Task: estimate the Boltzmann equation in r2SCAN+rVV10 result for Hg2W3MoSe8 in P-3m1 (temperature: 300).
Answer: mean κ_lat at room temperature obtained by solving the phonon Boltzmann equation with r2SCAN force constants 7.56 W/m·K, lowest principal lattice thermal conductivity at room temperature from the phonon Boltzmann equation with r2SCAN force constants 0.20 W/m·K, lattice thermal conductivity anisotropy ratio κ_max/κ_min at room temperature (BTE, r2SCAN) 56.97, r2SCAN Boltzmann-equation mean phonon linewidth relative to frequency at room temperature 4.80 % and r2SCAN BTE coherent share of κ_lat at room temperature 3.00 %

Q: What does Boltzmann equation in r2SCAN give for ZnAl4P4S in P3m1 (temperature: 300, grain: 20)?
A: The mean κ_lat at room temperature obtained by solving the phonon Boltzmann equation with r2SCAN force constants is 27.25 W/m·K, the lowest principal lattice thermal conductivity at room temperature from the phonon Boltzmann equation with r2SCAN force constants is 15.44 W/m·K, the lattice thermal conductivity anisotropy ratio κ_max/κ_min at room temperature (BTE, r2SCAN) is 2.15, the r2SCAN Boltzmann-equation mean phonon linewidth relative to frequency at room temperature is 0.69 %, the r2SCAN BTE coherent share of κ_lat at room temperature is 0.85 % and the r²SCAN κl,avg at room temperature and grain size d = 20 nm is 6.3 W/m·K.